Simulation summary

crystal & symmetry & method & lightness (L*) & redness (a*) & b* coordinate in CIELAB colour space & chroma C* \\
\hline
NiCo2V & P4/mmm & r²SCAN & 86 & 1 & 0.00 & 1 \\
AuY2Si3 & Fmmm & r²SCAN & 77 & -1 & 5 & 5 \\
NbZrSi & I4/mmm & r²SCAN & 79 & 0.00 & 5 & 5 \\
Sc5SnSe4 & I4/m & r²SCAN & 68 & -3 & 2 & 3 \\
TiNi4Pt & P6/mmm & r²SCAN & 85 & -1 & 2 & 2 \\
Ag3Ba & Pmmn & r²SCAN & 84 & 2 & 3 & 4 \\
Co3LaSi2 & P6/mmm & r²SCAN & 74 & 0.00 & 6 & 6 \\
In5Y4Ba & P4/mmm & r²SCAN & 81 & 0.00 & 0.00 & 0.00 \\
AuY2B2 & Cmmm & r²SCAN & 69 & 5 & 3 & 6 \\
InRu4Hf5 & P4/mmm & r²SCAN & 77 & 0.00 & 5 & 5 \\
Zr2Ni2P3 & C2/m & r²SCAN & 74 & 0.00 & 1 & 1 \\
In2Cu4MnMg & P4/mmm & r²SCAN & 79 & 0.00 & 0.00 & 0.00 \\
CuNi3 & P-6m2 & r²SCAN & 87 & 1 & 3 & 3 \\
La6PtZn5 & Cmmm & r²SCAN & 83 & -4 & 0.00 & 4 \\
Pt2BiO6 & P-31m & r²SCAN & 56 & -3 & -4 & 5 \\
AgRhSrP & P4/nmm & r²SCAN & 72 & 1 & 6 & 6 \\
Pt3V12Si & Pmmm & r²SCAN & 86 & -2 & 4 & 4 \\
InRu6Zr5 & Immm & r²SCAN & 76 & 2 & -1 & 3 \\
In2Zn2Pd4Ba3 & P-3m1 & r²SCAN & 81 & -2 & 7 & 8 \\
Cr3Ta2Ge & R-3m & r²SCAN & 81 & 0.00 & 2 & 2 \\
Zn16AgMg2 & R3m & r²SCAN & 91 & -1 & -1 & 1 \\
Au3Cs2Sb4 & Fmmm & r2SCAN+rVV10 & 70 & -2 & -1 & 2 \\
Ta3ZrCa3N8 & R-3m & r²SCAN & 57 & -2 & -13 & 13 \\
PdAgSb4 & P21/c & r²SCAN & 84 & 0.00 & -2 & 2 \\
Zr5CAs3 & P63/mcm & r²SCAN & 77 & 2 & 3 & 4 \\
La2AlSi3 & Imm2 & r²SCAN & 76 & 2 & 5 & 5 \\
Sc8AsTe4Se3 & R-3m & r²SCAN & 59 & 8 & 5 & 9 \\
InPtRhSc & I-4m2 & r²SCAN & 77 & 2 & 8 & 8 \\
IrNiO4 & Cmmm & r2SCAN+U & 71 & -7 & 10 & 12 \\
Sn3GaZn4Ba2 & P-4m2 & r²SCAN & 78 & -1 & -4 & 4 \\
Nb2Rh6B & Fm-3m & r²SCAN & 83 & 0.00 & -3 & 3 \\
In3ZnSc2 & Fmmm & r²SCAN & 77 & 2 & 2 & 2 \\